DFT results

According to a photodiode's simulation (drift-diffusion, with HSE06's gap and AMSET on r²SCAN's bands), InBa2O3F (space group P4/nmm) has a photodetector bandwidth of 5.05 GHz, a product of 3 dB bandwidth and QE of 5.04 GHz, a saturation current density J_sat of 1226.0 A/cm² and a quantum efficiency η at λ = 266 nm of 100 %. At the the Boltzmann equation for a metal (on r²SCAN's electron-phonon coupling, with PBEsol's spin-orbit correction) level, HfScN2 (space group I41/amd) (spin-orbit: if heavy) shows a phonon-limited electrical resistivity at 300 K (r2SCAN, including any spin-orbit correction) of 11.32 μΩ cm, a phonon-limited resistivity at 300 K along the most conductive direction (r2SCAN, with any spin-orbit correction) of 10.72 μΩ cm, a resistivity anisotropy ρ_max/ρ_min (r2SCAN, with any spin-orbit correction) of 1.19, a conduction-electron mean free path at 300 K calculated with r2SCAN plus any correction for spin-orbit interaction of 9.6 nm, an electron Drude lifetime τ_D at T = 300 K from r2SCAN, with spin–orbit correction if any of 9.5 fs and a line resistivity at 8 nm linewidth and 300 K (square cross-section, r2SCAN with any spin-orbit coupling correction) of 19.9 μΩ cm. According to r²SCAN, Sn2CuBiSe4 (space group R3m) has a volume of 26 Å³ per atom. According to r²SCAN, a Mg2Si5As8(111) slab (space group P-4) has a surface energy γ of 0.5 J/m^2. At the r²SCAN with the gap of HSE06, with independent particles level, WYB4 (space group Pbam) shows an extinction coefficient κ of the film at a wavelength of 248 nm of 2.03 and an optical constant n of the film at a wavelength of 248 nm of 2.65. According to rev-vdW-DF2, Sb2PTe3I3 (space group P31m) has a net spin moment of 0.0 μB/atom. At the r²SCAN+rVV10 level, BeMgSiS4 (space group I-4) shows a mass per unit volume of 2.28 g/cc, an E_hull (compound itself excluded from the hull) of 56 meV atom⁻¹ and an atomisation energy per atom of 4.39 eV atom⁻¹. At the r²SCAN level, GaBiO3 (space group R3c) shows a hydrostatic piezoelectric coefficient d_h of 27.6 pC/N, an algebraically smallest principal piezoelectric strain constant under a polar-axis field of 5.5 pC/N, a highest piezoelectric charge constant in shear of 373.2 pC/N and a maximum thickness-shear mode (TSM) coupling k² of 74.4 %. At the r²SCAN level, CaNbN2 (space group R-3m) shows a root mean square Fermi velocity of 5.37 10⁵ m/s, a plasma energy along the a direction of 5.53 eV, a b-axis plasma frequency of 5.53 eV and a plasma frequency for light polarized along c of 3.66 eV. According to a learned potential, on a structure that the potential relaxed and DFT didn't, Sc2ReC3 (space group C2/m) has a volume of the MLFF-optimized structure without DFT optimization of 11.07 Å³ per atom, an E_f (MLIP energy and geometry, not DFT-relaxed) of -0.390 eV atom⁻¹ and a MLIP energy above competing phases (MLIP-relaxed structure, no DFT relaxation) of 144 meV atom⁻¹. At the r²SCAN level, K3Y2ScS6 (space group C2/m) shows an ε_s of 12. At the HSE06 level, K2AgAlAs2 (space group Ibam) shows a calculated lowest direct bandgap of 1.98 eV, a mass per unit volume of 3.61 g/cc and an E_hull (compound itself excluded from the hull) of 30 meV atom⁻¹.